Calculated properties

According to r²SCAN, a free-standing 0.29 nm thick (110) film of Ta2Si (space group I4/mcm) (3 atomic layers, both faces Ta-terminated and cut 0.75 Å above the next Si layer) (remark: this method missed its lab check on elements' work functions; the relaxation wasn't fully converged; magnetic here, unlike the bulk, perhaps spuriously) has a work function Φ of 3.94 eV.
At the LC-ωPBE-D3(BJ)/SMD//B3LYP-D4 with no outer waters level, the aqueous conversion of [La(C2H3O2)(OH)(H2O)7]⁺ (capped square antiprismatic, singlet, ligand bound by 1 carboxyl O) to [La(C2H3O2)(OH)(H2O)4]⁺ (pentagonal bipyramidal, singlet, ligand bound by 2 carboxyl O) (balanced by liquid water; ligand, in any protonation state: acetate) (remark: not checked against measurements) shows a standard Gibbs energy change at 25 °C of -25.0 kJ/mol.
According to harmonic transition-state theory on rev-vdW-DF2, the reaction H2* → 2 H* on Al-terminated Al3Ti(110) precovered with 3.6 N(CH3)2 per nm² (in-plane cell area 1.4 nm²) (remark: this method missed its lab check on clean surfaces' barriers; DFT didn't follow the whole path) has a log10 k_fwd (s⁻¹) at 200 °C of 5.3, a log10 k_fwd (s⁻¹) at 300 °C of 6.3, a log10 k_fwd (s⁻¹) at 400 °C of 6.9, a log10 of the reverse rate constant in s⁻¹ at 300 °C, per site at unit coverages of 2.5 and a base-10 logarithm of the reaction probability per incident gas molecule at 300 °C, if not blocked by the layer of -5.6.
At the r2SCAN with half a core hole level, an O atom (neighbours Ga at 1.88 Å (which has 4 O), In at 2.01 Å (4 O), Zn at 2.05 Å (4 O)) in reduced-density amorphous InGaZnO4 (ρ = 5.53 g cm⁻³) (quenched sample no. 7, free of defects, convolved with a 1 eV broadening function, energies calibrated on the observed peak of ZnO) (remark: such values missed their lab check; a learned potential made the glass) shows an E_onset (O K-edge, σ = 0.25 Mb) of 530.68 eV, an E_centroid (O K-edge XAS, 528–548 eV) of 538.51 eV, a position of the 1st of 4 absorption peaks at the O K edge of 531.9 eV, an O K-edge NEXAFS peak energy (2nd peak out of 4) of 535.3 eV, an O K-edge XAS peak energy E_peak (3rd of 4) of 537.2 eV and a X-ray absorption peak energy Ep (O K edge, 4th of 4 peaks) of 544.3 eV.
At the r2SCAN+rVV10 level, a neutral As atom on Si's site in clean Si(001)-2×1, strained by +1.5% in its plane (2.44 nm² cell) (remark: a carrier lies partly on the slab's underside; the reference's carrier lies at the surface, so it depends on that one's depth) shows a change in the cell's outward dipole (with As in the top atomic layer, from the slab with As in the ninth atomic layer) of 0.72 e Å, a change in the cell's outward dipole (with As in the second atomic layer, from the slab with As in the ninth atomic layer) of 0.66 e Å, a change in the cell's outward dipole (with As in the third atomic layer (between the dimer rows), from the slab with As in the ninth atomic layer) of 0.85 e Å, a change in the cell's outward dipole (with As in the third atomic layer (under a dimer row), from the slab with As in the ninth atomic layer) of 0.62 e Å, a change in the cell's outward dipole (with As in the fourth atomic layer (between the dimer rows), from the slab with As in the ninth atomic layer) of 0.51 e Å and a change in the cell's outward dipole (with As in the fourth atomic layer (under a dimer row), from the slab with As in the ninth atomic layer) of 0.57 e Å.
At the rev-vdW-DF2 level, SiH3CH3(ads) → CH3(ads) + SiH3(ads) on Si-terminated WSi2(112) (tetragonal phase) precovered with 12.9×10¹⁴ O atoms/cm² (in-plane cell area 1.24 nm²) (remark: the surface itself rearranges; the layer rearranges into a higher form than its reference, and a lower one may exist; may include a further rebuilding of the surface) shows a breaking C-Si bond distance at the TS of 2.52 Å, a magnitude of the TS imaginary frequency with the slab atoms held fixed of 237 1/cm, a q_Bader(ads) at the TS of -0.13 e and a ZPE correction to Ea,fwd of -0.04 eV.
At the PBEsol level, the band of the bend of NH bonded to three Al (the highest in wavenumber of 3 such; one mode per cell) at the reacting site after the step N-H* + N-Hf(NH2)3* → (N)2Hf(NH2)2* + NH3 (earlier: HfCl4 binds at N-H and loses Cl as HCl, then NH3 replaces the grafted group's Cl with NH2, releasing HCl (three times)) on AlN(10-10) passivated with one NH2 group on every outermost Al and one H atom on every outermost N (in-plane cell area of 0.9 nm²) (remark: not checked against measurements; the product may have lower forms) shows a surface-normal component of the infrared intensity per cell of 0.0 km/mol.
According to r²SCAN, an O atom (bonded to 3 Ga; to 3 Ga and 1 Zn without the defect; 3.88 Å from the defect) at interstitial H (charge +1; as a hydroxyl; nearest metals Ga at 2.4 Å, In at 2.5 Å, Ga at 2.5 Å, Ga at 2.8 Å and Ga at 3.0 Å) in amorphous In-Ga-Zn oxide (In:Ga:Zn = 2:3:1) (remark: such values missed their lab check; a learned potential made the glass; includes a lasting rearrangement of the glass) has a NQCC C_Q for ¹⁷O of 4.75 MHz and a ηQ of 0.21.
At the r²SCAN level, Ni interstitial in a-Al2SiO5 (charge state q = +1, electron chemical potential at midgap, average over the cells' most stable sites) (remark: not checked against measurements; a learned potential made the glass) shows an E_sol vs. bulk Ni of 1.52 eV and a formation energy with μ_Ni set to the energy of an isolated Ni atom of -3.07 eV.
According to r2SCAN+rVV10 with HSE06 band edges, interstitial P in rhombohedral Bi2Te3 (space group R-3m) (in the growth that favours it most, with chemical potentials relative to the elements of 0 eV for P) (remark: a lower state may be missing; the defect may not keep this charge in a larger cell; not checked against measurements) has a formation energy at the VBM for charge state -3 of 5.13 eV.
At the optB86b-vdW on r2SCAN geometries level, cadmium diffusion via vacancies in cubic Mo (space group Im-3m) (replacing molybdenum, with a molybdenum-site vacancy as its partner) (remark: not checked against measurements) shows a migration energy for three-dimensional diffusion of 1.32 eV, an energy of the highest solute–vacancy exchange transition state above the lowest-energy solute–vacancy pair of 0.44 eV and a binding energy of the solute–vacancy pair (positive values mean binding) of 0.48 eV.
At the r2SCAN ΔSCF on HSE06 geometries level, an O atom (bonded to 4 Zr at 2.07 to 2.78 Å; 3.1 Å from the defect's centre; 5.9 Å into the amorphous ZrO2 from the other interface) at an O vacancy (charge +2; 5.7 Å into the amorphous ZrO2 from the interface) in a stack of a-ZrO2/a-Al2O3 stack (remark: atoms' shifts narrowly missed their lab check; one small model of the interface; includes a wider rearrangement of the stack) shows an O 1s core-electron binding energy shift (ΔCEBE), zeroed at the interior average of the amorphous ZrO2 film without the defect of 0.61 eV.
According to r2SCAN molecular dynamics, one impact of a neutral 25 eV Ar atom on fluorinated (-111) surface of monoclinic HfO2 with 18.3 fluorine atoms per square nanometer (θ = 55°, impact parameters 1.85 Å to F at 1.2 Å above the top and 0.91 Å to F at 0.9 Å above the top, T = 0 K, depth z positive into the slab from the highest host atom, z < 0 above it) (remark: one trajectory, not a mean) has a distance of the incident particle from the nearest target atom 36.8 fs into the simulation of 2.05 Å, a distance of the incident particle from the nearest target atom 42.9 fs into the simulation of 2.14 Å, a distance of the incident particle from the nearest target atom 57.5 fs into the simulation of 2.02 Å, a distance of the incident particle from the nearest target atom 66.9 fs into the simulation of 1.73 Å, a distance of the incident particle from the nearest target atom 80.7 fs into the simulation of 2.41 Å and a distance of the incident particle from the nearest target atom 130.1 fs into the simulation of 3.13 Å.
According to PBEsol, the band of the skeletal bend at C bonded to three C and Ru (the higher in wavenumber of 2 such; 2 modes per cell) at the reacting site after the step Si-H* + Ru(EtCp)(dmpd) → Si-Ru(EtCp)* + Hdmpd (dmpd = 2,4-dimethylpentadienyl) on hydrogen-terminated silicon (100)-(2×1) with one hydrogen atom at each end of every dimer (in-plane cell area of 1.2 nm²) (remark: not checked against measurements; the product may have lower forms; rough, from few k-points) has an IR intensity per cell summed over both in-plane directions of 110 km/mol.
According to r2SCAN+rVV10, the reaction O-Ta(NMe2)4* + H2O + H2O → O-Ta(NMe2)3(OH)* + HNMe2 + H2O (co-reactant's ligand exchange; following O-H* + Ta(NMe2)5 → O-Ta(NMe2)4* + HNMe2; the grafted Ta is bonded to one O of the surface) on α-cristobalite SiO2(101) with a single-silanol density of 4.9 nm⁻² (in-plane supercell area of 1.63 nm²) (remark: not checked against measurements) has a coadsorption energy of the two molecules before reaction (negative when bound) of -1.26 eV, a reaction energy after byproduct desorption, relative to the separated reactants of -0.42 eV, an energy of reaction ΔEr at the most favourable site studied (reactants and products both separated) of -0.66 eV, an E(adsorbed products before desorption) − E(separated reactants) of -1.88 eV and a product desorption energy, both gaseous products of 1.46 eV.
At the HSE06 level, the Cl_{O}–Sc_{Zr} pair in monoclinic ZrO2 (space group P21/c) (charge +1, spin 1/2, on the O site with 3 Zr at a mean 2.09 Å, about C1 symmetry, nucleus: Cl with 3 O at 2.40 to 2.73 Å, 1 Sc at 2.41 Å and 3 Zr at 2.54 to 3.09 Å, part of the defect, 2.4 Å from the atom with the most spin) (remark: this charge is never the stable one; the sign means little, as η is near 1) shows a CQ(³⁵Cl) of -15.5 MHz and a quadrupolar asymmetry parameter ηQ of 0.95.
At the PBEsol level, antipolar orthorhombic (Pbca) Hf0.5Zr0.5O2 doped with 12.5 cat.% Ga, charge-compensated by oxygen vacancies on 3.12% of the O sites (epitaxially strained to the (001) plane of the polar phase at +2% biaxial strain, in its own lowest-energy orientation, single Hf14Zr14Ga4O62 SQS) (remark: not checked against measurements) shows a shortest lattice parameter of the pseudocubic cell of 4.898 Å, an intermediate axis length of the pseudocubic unit cell of 5.114 Å and a longest pseudocubic lattice parameter of 5.349 Å.
According to HSE06, an added N atom (bonded to 3 Al at 1.84 to 1.96 Å; 5.2 Å into the amorphous Al2O3 from the interface) at an O vacancy with added N (charge 0; spin moment 1 μB; 5.2 Å into the amorphous Al2O3 from the interface) in a stack of amorphous Al2O3 on amorphous InGa3Zn2O8 (remark: one small model of the interface; includes a wider rearrangement of the stack) has a N IAO charge (ground state) of -0.75 e.
At the RPBE//r2SCAN+rVV10 level, the etch step SF6(g) → 2 F (each on 1 In) + SF4 (near the surface, with no covalent bond to it) (SF6 breaking its S-F bond) on InP (110) surface, no adsorbates (surface area of 1.47 nm² per cell) (remark: not checked against measurements; its electronic state is in doubt) shows a reaction energy ΔEr from the isolated reactants to the product of -0.69 eV.
According to r2SCAN molecular dynamics, one impact of a neutral 50 eV Ar atom on bare (110) face of W (θ = 0°, trajectory passing 1.57 Å from one outermost W and 1.69 Å from a second outermost W, substrate at 0 K, snapshot at the projectile's peak force) (remark: one trajectory, not a mean) has an instantaneous force on the projectile of 81.1 eV/Å, a separation between the projectile and its nearest W neighbour of 1.47 Å, a depth of the projectile relative to the highest host atom (positive below, negative above) of 0.79 Å and a kinetic energy of the projectile of 1.51 eV.
According to r2SCAN+rVV10, the 6-cation-layer free-standing (10-10) slab of hexagonal wurtzite AlN (P63mc) (bare 3×2 supercell of 92 Å² with 1 In substituting for Al, dopants in cation layer 2 from the surface) (remark: not checked against measurements) has an average ECN of In of 3.9, a ⟨d_bond⟩ of In of 2.109 Å, an average Bader charge of In of 1.51 e and a mean change of the bond vectors well away from the dopants of 0.00 Å.
According to r²SCAN, Ru-site Be in amorphous Ru50Ta50 (site average) (remark: a learned potential made the glass) has a μ(Be) of 0 Bohr magnetons and a distance from Be to its nearest neighbor of 2.34 Å.
At the transition-state theory on HSE06-D3(BJ)//r2SCAN+rVV10 level, the etch step (*Ge)2(*GeH)Ge(OH) + HF(g) → (*Ge)(*GeH)GeF(OH) + *GeH (HF breaking the Ge-Ge back bond) on Ge(100)-(2×1) fully covered by OH–Ge–Ge–H dimers, all oriented the same way within the row (the Ge atom with initial neighbours O 1.80 Å, Ge 2.44 Å, Ge 2.45 Å, Ge 2.52 Å, cleaving its 2.44 Å bond, 1.28 nm² slab cell) (remark: r2SCAN+rVV10 missed its lab check on barriers) shows a log10(r/s⁻¹) for barrier crossing per vacant site from the gas at 1 Torr and 250 °C of -9.3, a log10(r/s⁻¹) for barrier crossing per vacant site from the gas at 1 Torr and 600 °C of -4.6, a log10 of the rate constant in s⁻¹ for reaction from the adsorbed state at 25 °C of -19.5, a log10 of the rate constant in s⁻¹ for reaction from the adsorbed state at 250 °C of -5.6 and a log10 of the rate constant in s⁻¹ for reaction from the adsorbed state at 600 °C of 1.8.
According to DD-r2SCAN, the Fe_{Ga}–Zr_{Ga} pair in monoclinic Ga2O3 (energetically preferred configuration in each charge state) (remark: the supercell may bias an open shell's anisotropy; not checked against measurements) has a change in formation energy per unit tensile biaxial strain in the (001) plane for charge state +1 with the Fermi level at the valence band maximum of -175 meV/% and a formation energy change per unit tensile strain under [100] uniaxial stress, q = +1, EF at the valence band maximum of -36 meV/%.
At the B3LYP-D4/C-PCM level, the aqueous cleavage of the Si-H bond of Si-H on the dimer of a nine-atom cage cut from Si(100) and capped with H (a cluster model of silicon) by HF2⁻ with NH4⁺ (microsolvated by 3 additional H2O, c(preassociated etchant) = 1 mol/L, associative path) (remark: this method missed its lab check) shows a ΔG at 25 °C from the lower to the upper of the two points defining the ωB97M-V barrier of 135.0 kJ/mol.
At the PBEsol on r2SCAN geometries level, Ni interstitial in a-GeS2 (charge q = 0, average of all cells) (remark: not checked against measurements; a learned potential made the glass; the guest binds to a flaw of the glass in some cells; charge or spin leaves the guest in some cells; an electronic state is unsure) shows a barrier for 10 Å migration out of its deepest site of 1.60 eV.
At the RPBE on r2SCAN geometries level, the Mn_{N} defect in hexagonal NbN (space group P-6m2) (remark: not checked against measurements) shows a solution energy of Mn relative to bulk Mn and N2 of 6.50 eV.
At the binary-encounter-Bethe (BEB) theory on Hartree-Fock orbitals with an ωB97M-V threshold level, gaseous SeO(OH) (name: hydroxooxoselenium) (remark: this method missed its lab check) shows a maximum total electron-impact ionization cross section of 6.31 Å².
At the binary-encounter-Bethe (BEB) theory on G0W0 levels//ωB97X-D3(BJ) level, gaseous LaCl3(thf) (name: trichloro(tetrahydrofuran)lanthanum) (remark: not checked against measurements) shows a Maxwell-averaged electron ionisation rate coefficient ⟨σv⟩ at Te = 2 eV of 6.5e-16 m³/s, a Maxwell-averaged electron ionisation rate coefficient ⟨σv⟩ at Te = 3 eV of 5.8e-15 m³/s, a Maxwell-averaged electron ionisation rate coefficient ⟨σv⟩ at Te = 5 eV of 3.8e-14 m³/s and a Maxwell-averaged electron ionisation rate coefficient ⟨σv⟩ at Te = 10 eV of 2e-13 m³/s.
At the r²SCAN level, the B_{Si}–C_{Si} pair in 3C-SiC (space group F-43m) (3C polytype, charge 0, Cs symmetry, atom: the defect's C, with 4 C as neighbours) shows a highest single-atom vibrational wavenumber with all other atoms frozen of 765 1/cm, an Einstein wavenumber along the intermediate principal axis (all other atoms fixed) of 689 1/cm and an Einstein wavenumber along the softest principal axis (all other atoms fixed) of 623 1/cm.
According to harmonic transition-state theory on RPBE//rev-vdW-DF2, the decomposition of surface-bound HCHO to surface-bound HCO and H on Ru(0001) with 5.9 coadsorbed C2H5 per nm² (in-plane cell area 1.02 nm²) (remark: any barrier to entering the layer is left out) has a base-10 logarithm of the reaction probability per incident gas molecule at 300 °C, if not blocked by the layer of -7.5.
At the r²SCAN level, an O atom (bonded to 2 In and 2 Zn; 2.65 Å from the defect) at interstitial H (charge -1; as a hydroxyl; nearest metals In at 2.7 Å, Zn at 2.7 Å, Ga at 2.8 Å, Zn at 2.8 Å and Zn at 3.3 Å) in amorphous In-Ga-Zn oxide (In:Ga:Zn = 5:1:6) (remark: not checked against measurements; a learned potential made the glass; it may ionize in a larger cell; metals trap two of the electrons, and in HSE06 such forms are almost never as stable as charge +1; without the cell's charged background, about 0.2 eV higher per unit of positive charge; with the core hole its sign may differ) shows an initial-state ΔBE(O 1s) vs. the O mean in the defect-free film of -0.28 eV and an initial-state O 1s core-level binding energy shift relative to the same atom in the defect-free structure of 0.06 eV.